Simulation summary

Within PBEsol, the band of the Si-O stretch of O bonded to Hf and Si (one mode per cell) at the reacting site after the step O-H* + Hf(MeCp)2Me(OMe) → O-Hf(MeCp)2(OMe)* + CH4 on α-cristobalite SiO<sub>2</sub>(101) surface with 4.9 single silanol groups per nm² (cell area 1.6 nm²) (remark: such values missed their lab check in r2SCAN+rVV10; another conformer than in r2SCAN+rVV10; the product may have lower forms) is found to have a band position (harmonic approximation) of 1009 1/cm.